First-principles data

Calculations on arsenic at the Σ11 (332)[11̄0] symmetric tilt boundary of body-centered cubic Mo (solute coverage of one atom per 0.93 nm²) with GGA-PBEsol (remark: the same calculation in r2SCAN missed its lab check) yield an impurity segregation energy from substitutional solution in bulk molybdenum, energetically most favourable site (negative if bound) of -0.76 eV.

Calculations on bromine on the selenium site (Br_Se) in cubic MgZn₃Se₄ (space group P4̄3m, no. 215) (ordered compound, μi set to the pure elements) with rev-vdW-DF2 with HSE06 band edges (remark: not checked against measurements) yield an E_form (EF at midgap) of 0.06 eV and an equilibrium charge state for a mid-gap Fermi level of 1 e.

With r²SCAN, we obtain for InGaZnO4 (R3m) with Zr on 4% of the Zn sites (4.9×10²⁰ cm⁻³) (crystal with Ga and Zn in separate layers, periodic array of neutral dopants, at the undoped r2SCAN lattice, site symmetry 3m) (remark: not checked against measurements) an interatomic distance from Zr averaged over its first nearest neighbors (1NN) of 1.992 Å, a minimum nearest-neighbour distance of Zr of 1.991 Å, a longest first-neighbour distance around the zirconium atom of 1.993 Å, a deviation of the zirconium position from the ideal site of 0.03 Å and a mean nearest-neighbour distance at the substitution site in the pristine host of 1.987 Å.

With r2SCAN+rVV10, we obtain for a free-standing (001) film of 2 cation layers cut from tetragonal (P42/nmc) HfO2 (indexed on a 3.6 × 3.6 × 5.2 Å cell, with 2 H2O taken up on each face per 25 Å² cell) (remark: the same calculation in HSE06 missed its lab check; it may have no barrier to the lower form; sensitive to the arrangement of H; only metastable; the k-mesh can miss a band edge) a bulk-based ionization potential (IP) of the surface with higher E_vac of 5.88 eV and an ionisation energy I from bulk Ev at the face with lower E_vac of 5.39 eV.